DFT results

1. rhombohedral Sn2Pd4ScMg [R-3m], V_Mg⁰, 32-atom supercell, elemental reference states: DFT (r2SCAN) formation energy 1.85 eV
2. tetragonal AuPd2 [I4/mmm], V_Pd⁰, 27-atom host supercell, Pd-rich regime: DFT-LDA (remark: doubtful: it includes the strain energy of another functional's geometry) formation energy 1.67 eV
3. Zr5Ru6Al [Immm], neutral Ru-on-Zr antisite (site 3 of 3), 24-atom cell, from the pure elements: rSCAN (remark: doubtful: it includes the strain energy of another functional's geometry) formation energy 3.01 eV
4. monoclinic AlGa3In2As6 [P2], V_In⁰, 24-atom supercell, elemental reference states: WC (remark: doubtful: it includes the strain energy of another functional's geometry) formation energy 3.08 eV
5. NpAl2 [Fd-3m], neutral N interstitial, 24-atom cell, Np-rich: DFT (PBEsol) (remark: doubtful: a reported test of magnetic order or of stability may not show what is said of it) formation energy -1.68 eV
6. orthorhombic Al8P7As [Amm2], V_Al⁰ (site 5 of 6), 32-atom supercell, elemental reference states: DFT (r2SCAN) (remark: doubtful: the cell, or its vacuum, may be too small for this result) formation energy 4.67 eV
7. tetragonal TiBaN2 [P4/nmm], V_Ti⁰, 32-atom supercell, elemental reference states: DFT (PBEsol) (remark: doubtful) formation energy 10.14 eV
8. NbMo3As6 [Cm], neutral Mo vacancy (next to 6 As, 3 Mo and 2 Nb), 30-atom cell, from the pure elements: hybrid DFT (HSE06) (remark: doubtful: it includes the strain energy of another functional's geometry) formation energy 2.75 eV
9. trigonal Al3NiPtCoZr3 [P3], O_i⁰, 27-atom supercell, elemental reference states: DFT (PBEsol) formation energy -2.14 eV
10. cubic MgBa2SbO6 [Fm-3m], Sb_i⁰, 30-atom supercell, elemental reference states: DFT (r2SCAN) formation energy 0.20 eV
11. RuRhPt2Al4 [P4mm], neutral Pt vacancy (next to 8 Al, 5 Pt and 1 Ru), 32-atom cell, from the pure elements: DFT-LDA (remark: doubtful: it includes the strain energy of another functional's geometry) formation energy 2.04 eV
12. rhombohedral AlKC2O6 [R-3], O_i⁰, 40-atom supercell, elemental reference states: DFT-LDA (remark: doubtful: it includes the strain energy of another functional's geometry) formation energy 1.57 eV
13. trigonal GaZnCuY3Mg3 [P3], C_i⁰, 27-atom supercell, elemental reference states: PET-OMat-S (machine-learned potential) formation energy 0.40 eV
14. orthorhombic HgBa2S3 [Pnma], V_S⁰ (site 3 of 3), 48-atom supercell, elemental reference states: DFT (r2SCAN) formation energy 1.83 eV
15. tetragonal Ag2CaSi2 [I4/mmm], Ag_Ca⁰, 25-atom supercell, elemental reference states: MACE-MPA-0 (machine-learned potential) formation energy 3.09 eV
16. trigonal In5PdY3 [P31m], V_In⁰ (12-fold site), 27-atom supercell, elemental reference states: DFT (r2SCAN) formation energy 1.75 eV
17. triclinic Sn3Ta2Se10 [P-1], V_Ta⁰, 30-atom supercell, elemental reference states: r²SCAN+D3(BJ) formation energy 3.90 eV
18. rhombohedral copper(I) hexafluoroantimonate [R-3], Sb_Cu⁰, 32-atom supercell, elemental reference states: DFT (PBEsol) (remark: doubtful: it relaxed to a cell whose proportions differ from the given one's by over 8%) formation energy -0.82 eV
19. ScAl2N3 [P-6m2], neutral Al vacancy (site 3 of 3), 48-atom cell, from the pure elements: DFT (r2SCAN) formation energy 7.71 eV
20. hexagonal GaPt2Mg4Si [P-6m2], Pt_Ga⁰, 32-atom supercell, elemental reference states: optB88-vdW (remark: doubtful: it includes the strain energy of another functional's geometry) formation energy 0.90 eV
21. rhombohedral NbCu3Se3Te [R3m], Se_Te⁰, 32-atom supercell, elemental reference states: DFT (r2SCAN) formation energy -0.47 eV
22. hexagonal Ni3Pt2Y [P6/mmm], Ni_Pt⁰, 36-atom supercell, elemental reference states: DFT (r2SCAN) (remark: doubtful) formation energy 0.84 eV
23. hexagonal GaPtCa [P-6m2], Pt_Ga⁰, 36-atom supercell, elemental reference states: DFT (PBEsol) formation energy 0.29 eV
24. orthorhombic Al3Ni2PtCo2 [Cmmm], V_Ni⁰, 32-atom supercell, elemental reference states: DFT (r2SCAN) formation energy 0.59 eV
25. tetragonal Sn2Ti2Sc2O [I4/mmm], V_O⁰, 35-atom supercell, elemental reference states: r²SCAN+D3(BJ)-ATM formation energy 5.61 eV
26. tetragonal Ag3Au12Ti [P4/mmm], V_Ag⁰ (site 1 of 2), 32-atom supercell, elemental reference states: DFT (PBEsol) formation energy 0.81 eV
27. CaLaPd2As2 [P-3m1], neutral As vacancy, 24-atom cell, from the pure elements: r²SCAN+SOC formation energy 3.26 eV
28. Lu2O2S [P-3m1], neutral O interstitial, 30-atom cell, from the pure elements: MACE-MPA-0 (machine-learned potential) formation energy -0.59 eV
29. tetragonal ZnPd6Mo [P4/mmm], B_i⁰, 32-atom supercell, elemental reference states: PET-OMat-S (machine-learned potential) formation energy 0.43 eV
30. cubic Al7Ni [Fm-3m], V_Ni⁰, 64-atom host supercell, Al-rich regime: BEEF-vdW formation energy 0.62 eV
31. tetragonal VTi2O6 [P42/mnm], v_O⁰ (site 1 of 2), 36-atom supercell, elemental reference states: OFR2 (remark: doubtful: it includes the strain energy of another functional's geometry) formation energy 3.59 eV
32. tetragonal InY2LaO [P4/mmm], O_i⁰, 30-atom supercell, elemental reference states: DFT (r2SCAN) formation energy -4.63 eV